amorphous SiO2 film surface with an areal OH density of 4.1/nm², reaction O-H* + Ru(EtCp)(NC4H4) → O-Ru(EtCp)* + pyrrole (Ru(EtCp)(NC4H4) = (ethylcyclopentadienyl)(pyrrolyl)ruthenium), 1.45 nm² slab cell, gas phase at 10 Pa by transition-state theory on ωB97M-V//r2SCAN+rVV10 (remark: r2SCAN+rVV10 missed its lab check on sticking probabilities; a lower path may exist; one patch of a glass that a learned potential made; the slab has a lower form) => Arrhenius activation energy Ea with the adsorbed state as initial state, T = 250 °C 1.15 eV, log10 of the surface reaction rate constant relative to the adsorbed state, k in s⁻¹, T = 250 °C 1.6, common logarithm of the rate coefficient for the reverse process (per second) at 250 °C 9.8, log10 of the reactive uptake coefficient at 250 °C -5.7